Calculated properties

With LAK on r²SCAN geometries, we obtain for a Ga atom (bonded to 5 O; 3.17 Å from the defect) at an O vacancy holding two H (charge +2; as one H on metal and a hydroxyl; the missing O was bonded to 1 In and 2 Ga; nearest metals In at 2.0 Å, Ga at 2.2 Å, Ga at 2.2 Å, Ga at 3.2 Å and In at 3.3 Å) in amorphous oxide of In and Ga in the atomic ratio 1:1 (remark: such values missed their lab check; a learned potential made the glass; the structure isn't a minimum in HSE06) a ⁷¹Ga quadrupolar coupling constant C_Q of 20.1 MHz.
Calculations on the reaction Al(C2H5)Cl* → Al(C2H5)* + Cl* on Al-terminated θ-CuAl2(001) with harmonic transition-state theory on r²SCAN+rVV10//rev-vdW-DF2 (remark: the same calculation in rev-vdW-DF2 missed its lab check on barriers) yield a log10(k_f/s⁻¹) at 200 °C of 7.3, a log10(k_f/s⁻¹) at 300 °C of 8.3, a log10(k_f/s⁻¹) at 400 °C of 9.0 and a log10 of the reverse rate coefficient in s⁻¹ per surface site at 300 °C, for unit coverages of the reacting species of 9.3.
With r2SCAN, we obtain for an O atom (bonded to 4 In; 3.49 Å from the defect) at an O vacancy (charge +2; the missing O was bonded to 3 In; nearest metals In at 2.2 Å, In at 2.4 Å, In at 2.6 Å, In at 3.2 Å and In at 3.6 Å) in amorphous In2O3 (remark: such values missed their lab check; a learned potential made the glass) a nuclear quadrupole coupling constant C_Q of ¹⁷O of 2.17 MHz and a η (EFG) of 0.79.
Calculations on an SnS-type monolayer of GeS (at -2% strain along the zigzag axis with the other axis held, in a form with the polar displacement turned along the zigzag axis, on the polar form's lattice) with PBEsol (remark: not checked against measurements) yield a total energy minus that of the polar form of 100.94 meV per 4-atom cell.
Calculations on the gas-phase dissociation GeMe2F → GeMe2 + F with CCSD(T)//ωB97X-D3(BJ) (remark: not checked against measurements; a structure keeps a stray imaginary mode) yield a dissociation energy at 0 K of 4.35 eV.
With ωB97M(2)//PBE0-D3(BJ), we obtain for the gas-phase reaction W(NEt2)5 → W(NHEt)(NEt2)4 + C2H4 (remark: not checked against measurements) a single-step barrier height in enthalpy at 298 K of 274.2 kJ mol⁻¹.
Calculations on Cl on Zr's site in free-standing monolayer ZrNCl (β) with HSE06 yield a stable charge state at midgap Fermi level of -1 e, a q_max (stable charge states) of 2 e and a lowest stable charge state of -1 e.
Calculations on the reaction [C4H7O]* + HfCl4 → Cl* + [C4H7O]HfCl3* at a full inhibitor layer of butanal (bound by butanal → C4H7O* + ½ H2; 5.6 per nm²) on clean TiN(100) surface (cell footprint 1.78 nm²) with r²SCAN+rVV10 (remark: not checked against measurements; from a constrained structure, not a true saddle) yield an apparent barrier (transition state vs. separated reactants) of 0.65 eV and an E_TS − E_IS, with the adsorbed state as initial state (IS) of 1.05 eV.
With CCSD(T)//ωB97X-D3(BJ), we obtain for the gas-phase DI channel e⁻ + BBr2I → 2e⁻ + BBr2⁺ + I (remark: not checked against measurements) a 0 K thermochemical threshold energy of 10.45 eV.
Calculations on the gas-phase dissociative electron attachment e⁻ + ZnMe(CH2tBu) → Zn(CH2tBu)⁻ + CH3 with PBE0-D3(BJ)//ωB97X-D3(BJ) (remark: not checked against measurements) yield a 0 K thermochemical threshold energy of 2.22 eV.
With optB88-vdW//rev-vdW-DF2, we obtain for CH3C(CH3)OH* dissociation to CH3C(CH3)O* + H* at the (110) surface of molybdenum (remark: the same calculation in rev-vdW-DF2 missed its lab check) an activation barrier relative to the adsorbed reactant of 0.69 eV.
Calculations on tricarbonyl(1,3-cyclohexadiene)ruthenium adsorbed on a-Si3N4 with 4.3 NH2/nm² and 4.3 NH/nm² (cell footprint 1.16 nm²) with rev-vdW-DF2//r²SCAN+rVV10 (remark: not checked against measurements; one patch of a glass that a learned potential made; the slab has a lower form) yield an adsorption energy for molecular (undissociated) adsorption, negative if favourable of -0.69 eV.